We ran r²SCAN-D4//ωB97X-D3(BJ) on the product complex of the gas-phase ligand exchange Al(CH3)2Cl + Al(N(CH3)2)3 → Al(N(CH3)2)(CH3)Cl + Al(N(CH3)2)2(CH3) (S = 0) (remark: not checked against measurements) and found that its enthalpy at 298 K with respect to the infinitely separated reactants is -248.2 kJ/mol. We ran rev-vdW-DF2 on the surface reaction Al(CH$_3$)$_2$Cl_ad → Al(CH$_3$)$_2$_ad + Cl_ad on Al-terminated Al$_3$Ti(110) in the presence of 6.4 coadsorbed I per nm² (in-plane cell area 1.4 nm²) (remark: the layer has a lower arrangement that the search missed; the saddle has no imaginary mode on a rigid slab; the surface itself rearranges; counts from the reactant's rearranged layer; the top may be too high, as its layer is in a higher form than the reactant's) and found that its Al–Cl distance in the transition state, breaking bond is 2.61 Å, its q$_{ads}$(TS), net Bader charge is -0.15 e and its zero-point vibrational energy correction to the forward reaction barrier is -0.01 eV. We ran r²SCAN with HSE06 band edges on K on the B site in monoclinic Al$_7$BN$_8$ in Cm (ordered alloy, at the chemical-potential limit that minimizes the defect formation energy, μ_K = 0 eV and μ_B = -1.72 eV referenced to the elements) (remark: not converged with the cell's size; the host itself is unstable; the chemical potentials are unsure; not checked against measurements) and found that its formation energy in the -2 charge state with the Fermi level at the valence band maximum is 6.68 eV and its formation energy ΔE$_f$ with the Fermi level at the center of the bandgap is 1.59 eV. We ran PBE0-D3(BJ)//ωB97X-D3(BJ) on the gas-phase dissociative ionization e⁻ + Fe(CO)3(py) → Fe(CO)2(py)⁺ + CO + 2 e⁻ (py: pyridine) (remark: not checked against measurements) and found that its thermochemical threshold at 0 K is 7.26 eV. When the second transition state in the aqueous cleavage of the Si-O bond of Si(CH3)2(OH)-OSiH3 (a cluster model of a low-k organosilicate) by water (helped by NH3) (3 further explicit waters, etchant at 1 mol/L, associative path; at this point: Si-O breaks) is calculated with B3LYP-D4/C-PCM, the silicon–oxygen separation along the bond to the leaving group is 2.208 Å and the imaginary frequency magnitude is 128 1/cm. When a substitutional As at the Si dangling-bond position (2 Si + 1 O back bonds) near HfO$_2$/Si(001) (0.5 Å below the upper HfO$_2$/Si(001) interface (interface 1), in the Si) is calculated with HISS (remark: one site in one model; the same calculation in HSE06 missed its lab check), the 0/-2 CTL with respect to the VBM of Si is 1.18 eV. When the Ag interstitial in wurtzite indium mononitride is calculated with HSE06 + a hydrogenic model with r²SCAN's band mass (remark: an unsure finite-size correction; a lower state may be missing; less sure for a partly filled d or f shell; this method missed its lab check), the (0/+) thermodynamic transition level above the valence band edge is 0.68 eV and the donor ionization energy (0/+) is 0.00 eV. When a Si atom (bonded to 4 O) of intact adsorbed Si(OEt)4 on bare (110) face of GaAs (at a coverage of 0.74/nm²) is calculated with PBEsol ΔSCF on r²SCAN+rVV10 geometries (remark: its lab check passed, but had no case like this), the Si 2p3/2 binding energy (referenced to the vacuum level of the adsorbate-free surface, calibrated to one measured line) is 108.05 eV. When an O atom (bonded to 1 In and 3 Zn; 2.89 Å from the defect) at an O vacancy (charge +2; the missing O was bonded to 1 In and 3 Zn; nearest metals Zn at 2.3 Å, In at 2.4 Å, Zn at 2.8 Å, Zn at 2.9 Å and Zn at 3.0 Å) in amorphous oxide of In and Zn in the atomic ratio 1:2 is calculated with HSE06 on r²SCAN geometries (remark: such values missed their lab check; a learned potential made the glass), the nuclear quadrupole coupling constant C_Q of ¹⁷O is 0.90 MHz. We ran rev-vdW-DF2 on the band of the symmetric B-O stretch of OH bonded to B (mixed with the Si-O stretch of O bonded to B and Si; motion of the slab's own bonds; one mode per cell) at the reacting site before the step B-O-H* + HfCl4 → B-O-HfCl3* + HCl (earlier: BCl3 binds at O-H and loses Cl as HCl, then H2O replaces the grafted group's Cl with OH, releasing HCl (twice)) on hydroxylated α-cristobalite SiO$_2$(101) (single silanols, 4.9 OH/nm²) (in-plane cell area of 1.6 nm²) (remark: not checked against measurements; less sure, as it couples to atoms that were held) and found that its per-cell infrared absorption intensity for light polarized normal to the surface is 0.0 km/mol. We ran HSE06 ΔSCF on r²SCAN geometries on an O atom (of a hydroxyl; neighbours Zn at 1.91 Å (which has 4 O), In at 2.16 Å (5 O), In at 2.17 Å (6 O); H at 1.073 Å; 1.07 Å from the defect) at interstitial H (charge +1; as a hydroxyl; nearest metals Zn at 2.4 Å, Zn at 2.5 Å, In at 2.6 Å, In at 2.7 Å and In at 2.7 Å) in amorphous In-Zn oxide (In:Zn = 1:3) (remark: a learned potential made the glass; without the cell's charged background, about 0.2 eV higher per unit of positive charge) and found that its XPS chemical shift ΔE$_b$ of the O 1s level relative to its mean in the defect-free film is 1.02 eV. We ran HSE06 hybrid DFT on an O vacancy near the interface of SiO$_2$ on Si$_{0.75}$Ge$_{0.25}$(110) strained to Si (2.4 Å from interface 1 in a-SiO$_2$, coordinated by 2 Si) (remark: one site in one model; one charge is only metastable; not converged with the cell's size; this method missed its lab check) and found that its defect transition level (+2/0) above E$_V$ of Si$_{0.75}$Ge$_{0.25}$ is -1.22 eV, its distance below the Si$_{0.75}$Ge$_{0.25}$ CBM of the Fermi level at which charge states +2 and 0 have equal formation energy is 2.11 eV, its ε(+2/0) − E$_{VBM}$, a-SiO$_2$ is 2.60 eV and its depth of the (+2/0) defect level below the conduction band edge of amorphous SiO$_2$ is 4.88 eV. When an O atom (bonded to 2 In and 2 Zn; 3.50 Å from the defect) at an O vacancy (charge 0; the missing O was bonded to 3 In and 1 Zn; nearest metals In at 1.7 Å, In at 2.2 Å, Zn at 2.3 Å, In at 2.7 Å and Zn at 3.4 Å) in amorphous In-Zn oxide (In:Zn = 2:1) is calculated with HSE06 on r²SCAN geometries (remark: such values missed their lab check; a learned potential made the glass; it may ionize in a larger cell), the nuclear quadrupole coupling constant C_Q of ¹⁷O is -1.00 MHz. We ran transition-state theory with Eckart tunneling on PW6B95-D3(BJ)//ωB97X-D3(BJ) on the vapor-phase ligand metathesis of NbI$_5$ with SiH(CH$_3$)$_3$ giving NbHI$_4$ and SiI(CH$_3$)$_3$ (remark: not checked against measurements) and found that its base-10 logarithm of the limiting high-pressure rate constant k$_∞$ in cm³ molecule⁻¹ s⁻¹ at 100 °C is -19.8, its base-10 logarithm of the limiting high-pressure rate constant k$_∞$ in cm³ molecule⁻¹ s⁻¹ at 200 °C is -18.9, its base-10 logarithm of the limiting high-pressure rate constant k$_∞$ in cm³ molecule⁻¹ s⁻¹ at 300 °C is -18.3 and its base-10 logarithm of the limiting high-pressure rate constant k$_∞$ in cm³ molecule⁻¹ s⁻¹ at 400 °C is -17.9. When a C atom (bonded to 2 O and C) of intact adsorbed tBuCOOH on clean (0001) surface of cobalt (at a coverage of 1.19/nm²) is calculated with r²SCAN+rVV10, the minimum C–O bond length is 1.25 Å, the largest bond length d(C–O) is 1.31 Å, the length of the C–C bond is 1.50 Å and the z coordinate relative to the highest non-hydrogen atom of the slab without adsorbate is 2.9 Å. When one Br atom captured by the N monovacancy in cubic zirconium(III) nitride in Fm-3m (Br adjacent to 6 Zr and 12 N) is calculated with r2SCAN meta-GGA, the shortest Br-Zr interatomic distance is 2.57 Å, the shortest Br-N interatomic distance is 3.25 Å and the d(Br–V_N) with the vacancy at the nearest ideal N site is 0.00 Å. When the reaction SnH3* + H* → SnH2* + H2(g) (elimination from an adsorbed fragment; the group's H leaves with the other site's H) at two bonded surface atoms (Si-SnH3 and Si-H) on otherwise H-passivated Si(110) surface (in-plane supercell area of 1.25 nm²) is calculated with HSE06-D3(BJ)//r²SCAN+rVV10 (remark: not checked against measurements), the barrier height ΔE‡ is 1.91 eV. When an In atom (bonded to 4 O; to 5 O without the defect; 2.34 Å from the defect) at an O vacancy (charge +2; the missing O was bonded to 4 In; nearest metals In at 2.0 Å, In at 2.2 Å, In at 2.3 Å, In at 2.3 Å and Ga at 3.4 Å) in amorphous In-Ga-Zn oxide (In:Ga:Zn = 10:1:1) is calculated with HSE06 on r²SCAN geometries (remark: such values missed their lab check, which had only other elements; a learned potential made the glass), the ¹¹⁵In C_Q is -371 MHz. We ran RPBE on rescaled r²SCAN geometries on a single Cl atom inserted into amorphous Ru$_{72}$B$_{28}$ (in one cell, at the highest saddle of the easiest endless path, with nearby atoms B 1.82, Ru 2.24, Ru 2.25, Ru 2.30, Ru 2.51, Ru 2.76, Ru 2.79, Ru 2.87 Å away, without zero-point energy) (remark: not checked against measurements; for H in metallic glasses such barriers are mostly above the measured ones; a learned potential made the glass) and found that its E$_a$,perm (per atom, vs. Cl$_2$ gas) is 4.66 eV. We ran PBEsol on HSE06 geometries on Rh on Si's site in 4H-SiC in P63mc (4H polytype, charge -2, spin 3/2, on the hexagonal site of Si, about C3v symmetry, nucleus: Si with 4 C at 1.82 to 1.90 Å, 3.07 Å from the atom with the most spin, mean of 6 alike) and found that its spin-up minus spin-down electron count in the atom's Voronoi cell is 0.043 electrons. When subsurface interstitial N under the Ni/Si-terminated NiSi(010) surface (axes b < a < c, the most weakly bound atom of an adsorbed layer of 5.2 N atoms/nm² (3 per cell), with the others left on the surface, most stable site up to 2.15 Å deep) is calculated with RPBE on rescaled rev-vdW-DF2 geometries (remark: the same calculation in rev-vdW-DF2 missed its lab check on pure metals), the energy relative to the adsorbed state N* is 2.21 eV. When an ordered monolayer of the carboxylic acid C19H38O2 (R-COOH → RCOO* + ½ H2, R = octadecyl) on clean (110) facet of NiAl (Γ = 4.33 molecules nm⁻², 1/cell) is calculated with optB88-vdW on rev-vdW-DF2 geometries (remark: this kind of calculation missed its lab check; such changes were mostly too negative; noisy by about 0.05 eV), the coating-induced work function change is -1.74 eV. We ran TASK on an O vacancy near the interface of Al2O3 on As-terminated GaAs(001) (2.5 Å into the amorphous Al2O3 from interface 1, the upper As-terminated (001) face of GaAs against Al2O3, at a site bonded to 3 Al) (remark: one site in one model; shallow levels aren't counted) and found that its charge state with the lowest formation energy at every Fermi level in the GaAs gap is 0.00 e. When O vacancy with added N near the amorphous ZrO$_2$/amorphous SiO$_2$ interface (a-ZrO$_2$ side of interface 1, d = 0.3 Å) is calculated with HSE06 hybrid DFT (remark: one site in one model; a metastable level; the glass itself may hold the carrier; the defect moves or rebonds away from this site; includes a wider rearrangement of the stack; this method missed its lab check), the ε(+4/+3) − E$_{VBM}$, a-ZrO$_2$ is 0.05 eV. We ran ωB97M-V without VV10//ωB97X-D3(BJ) on gaseous As(iPr)3 (name: triisopropylarsine) and found that its μ is 1.10 D. We ran r²SCAN on r²SCAN+rVV10 geometries on a freestanding (101)-oriented tetragonal Hf$_{0.5}$Zr$_{0.5}$O$_2$ (P42/nmc) thin film with a thickness of 6 cation layers (indexed on a 3.6 × 3.6 × 5.2 Å cell, Hf and Zr in alternate planes, with 2 H2O taken up on each face, doped with 2 Gd for Hf and 1 O vacancy per 45 Å² cell, dopants in the second cation layer at the face with the higher vacuum level before doping) (remark: not checked against measurements; includes a lasting rearrangement of the host; includes a move of the O vacancy to the surface) and found that its solution energy relative to bixbyite Gd$_2$O$_3$ and monoclinic HfO$_2$ is -0.452 eV per Gd. When a H–Ge defect pair (H$_{i}$–Ge$_{Y}$) in C-type yttrium(III) oxide (global-minimum configuration found for each charge state) is calculated with r2SCAN meta-GGA (remark: not checked against measurements), the lowest eigenvalue of the elastic dipole tensor in charge state 0 (positive for lattice expansion) is 4.0 eV, the median of the three elastic dipole tensor eigenvalues for the defect with charge 0 (positive when the crystal tends to expand) is 6.7 eV and the P$_1$ in the 0 charge state (elastic dipole principal values ordered P$_1$ ≥ P$_2$ ≥ P$_3$, positive for dilatation of the crystal) is 8.9 eV. We ran ωB97M-V/SMD//B3LYP-D4 on the cleavage of the Si–Cl bond in the Si(SiH$_3$)$_3$–Cl cluster model of halogen-etched silicon by HF$_2$⁻ in aqueous solution (associative pathway, 2 additional explicit waters, etchant concentration 1 mol/L) (remark: this method missed its lab check) and found that its electronic energy ΔE of the prereaction complex referenced to the free reactants is -38.9 kJ/mol, its electronic energy of the Si–F bond-forming first transition state with respect to the separated reactants is -40.0 kJ/mol, its electronic energy of the intermediate (IM, adduct) relative to the separated-reactant asymptote is -72.8 kJ/mol and its relative electronic energy of the product complex (separated reactants set to zero) is -83.7 kJ/mol. When a Ge–Be defect pair (Ge$_{Al}$–Be$_{Al}$) in wurtzite aluminium nitride (charge -1, spin 1/2, about Cs symmetry, nucleus: Ge with 4 N at 1.95 to 2.00 Å, part of the defect and with the most spin) is calculated with r²SCAN on HSE06 geometries (remark: this charge is never the stable one), the spin-up minus spin-down electron count in the atom's Voronoi cell is 0.263 electrons. We ran rev-vdW-DF2//r²SCAN+rVV10 on the removal of one surface atom as SrF2(g) on SrO-terminated (001) surface of tetragonal SrTiO$_3$, bare before adsorbing 2.5 HF per nm² (surface area of 1.21 nm² per cell) (remark: not checked against measurements; an upper bound) and found that its removal energy at the easiest site found, with any ligands taken from the surface is 4.35 eV. We ran DD-PBE0 on HSE06 geometries on Fe on the Ge site in rutile germanium oxide (charge 0, spin 1, about D2h symmetry, nucleus: O with 3 Ge at 1.88 to 1.91 Å, 3.93 Å from the atom with the most spin, mean of 8 alike) and found that its ¹⁷O hyperfine coupling (A$_{xx}$ + A$_{yy}$ + A$_{zz}$)/3 is -0.44 MHz, its anisotropic ¹⁷O hyperfine coupling constant b (A∥ = a + 2b) is -0.31 MHz, its C$_Q$(¹⁷O) is 8.01 MHz and its spin-up minus spin-down electron count in the atom's Voronoi cell is 0.002 electrons. We ran r²SCAN with HSE06 band edges on the Pt interstitial in orthorhombic tritantalum pentanitride in Cmcm (at Δμ(Pt) = -0.46 eV vs. the element) (remark: a lower state may be missing; not checked against measurements) and found that its formation energy in the +4 charge state with the Fermi level at the valence band maximum is -0.91 eV, its formation energy in the +3 charge state with the Fermi level at the valence band maximum is -0.40 eV, its formation energy in the +2 charge state with the Fermi level at the valence band maximum is -0.70 eV, its formation energy in the +1 charge state with the Fermi level at the valence band maximum is 0.98 eV, its formation energy in the 0 charge state with the Fermi level at the valence band maximum is 2.15 eV and its formation energy ΔE$_f$ with the Fermi level at the center of the bandgap is 1.57 eV.